DFT results

formula & symmetry & system & method & remark & γ$_{surf}$ [J/m^2] \\
\hline
RbNaTe$_{5}$(010) & Cm, monoclinic & - & r2SCAN & - & 0.19 \\
ThTi$_{2}$O$_{6}$ (thorium titanate) & C2/m, monoclinic & (110) surface & r2SCAN+rVV10 & - & 1.03 \\
Ni2AlO2(BO3) & Pbam & (001) surface & r2SCAN+U & - & 1.35 \\
hcp scandium(11$\bar{2}$0) & - & - & r2SCAN & - & 1.34 \\
Tl$_{2}$ZnSnTe$_{4}$(110) & I$\bar{4}$2m, tetragonal & - & r2SCAN+rVV10 & - & 0.31 \\
ZrCuSiAs(103) & P4/nmm, tetragonal & - & r2SCAN+rVV10 & - & 1.74 \\
ScTaRu$_{2}$(111) & Fm$\bar{3}$m, cubic & - & r2SCAN & - & 2.79 \\
PbSnS2 & P21/m & (001) surface & r2SCAN+rVV10 & - & 0.25 \\
LiSc$_{16}$Co$_{24}$Ir$_{7}$(100) & C2/m, monoclinic & - & r2SCAN & - & 2.03 \\
RbCuZrTe3 & P21/m & (001) surface & r2SCAN+rVV10 & - & 0.35 \\
KSnTe2 & I4/mcm & (101) surface & r2SCAN & perhaps lowered by a distortion & 0.17 \\
AgBiCl$_{4}$(11$\bar{1}$) & P2/c, monoclinic & - & r2SCAN & - & 0.16 \\
CrGa$_{2}$(001) & I4/mmm, tetragonal & - & r2SCAN & - & 1.02 \\
ScVB4 & P6/mmm & (10-13) surface & PBEsol & - & 3.27 \\
Ca$_{2}$Cu$_{3}$Ge$_{5}$(021) & Ibam, orthorhombic & - & r2SCAN & - & 0.84 \\
WPt(331) & Fd$\bar{3}$m, cubic & - & r2SCAN & - & 2.36 \\
Zr$_{5}$Sb$_{3}$S(10$\bar{1}$1) & P6$_{3}$/mcm, hexagonal & - & PBEsol & - & 1.32 \\
Ba$_{3}$SrAg$_{4}$(100) & Pm, monoclinic & - & r2SCAN & - & 0.47 \\
CaMg$_{8}$Hg$_{7}$Zn$_{16}$S$_{32}$(110) & P$\bar{4}$2m, tetragonal & - & r2SCAN & - & 0.49 \\
WN2 & Fd-3m & (311) surface & r2SCAN & may be polar & 1.45 \\
La$_{5}$Si$_{3}$O$_{13}$(0001) & P6$_{3}$/m, hexagonal & - & r2SCAN & - & 0.75 \\
Rb$_{16}$Hg$_{7}$TiF$_{32}$(110) & P4/mmm, tetragonal & - & r2SCAN & perhaps lowered by a distortion & 0.24 \\
MgIn$_{2}$S$_{4}$ (magnesium indium sulfide) & R$\bar{3}$m, rhombohedral & (0001) surface & r2SCAN+rVV10 & - & 0.13 \\
Gd$_{11}$InAl$_{20}$O$_{48}$(001) & F222, orthorhombic & - & r2SCAN & may be polar & 2.06 \\
double perovskite Ba2NiMoO6 & Fm-3m & (111) surface & r2SCAN+U+rVV10 & may be polar & 1.79 \\
K$_{3}$PdHg$_{2}$(102) & Pnma, orthorhombic & - & r2SCAN & - & 0.23 \\
NaBi$_{2}$FeO$_{6}$(001) & P2$_{1}$, monoclinic & - & r2SCAN+U & - & 0.64 \\
Nb$_{15}$CdB$_{16}$(001) & Cmm2, orthorhombic & - & r2SCAN & - & 2.72 \\
LiScTe2 & P-3m1 & (10-11) surface & r2SCAN & - & 0.43 \\
Sc$_{12}$Ni$_{5}$Al(101) & Immm, orthorhombic & treated as non-magnetic & r2SCAN & - & 1.44 \\
ScHfTaO$_{6}$(11$\bar{2}$1) & P321, trigonal & - & r2SCAN & - & 1.43 \\
Co$_{5}$Al$_{4}$Si(105) & P4/mmm, tetragonal & - & r2SCAN & - & 2.15 \\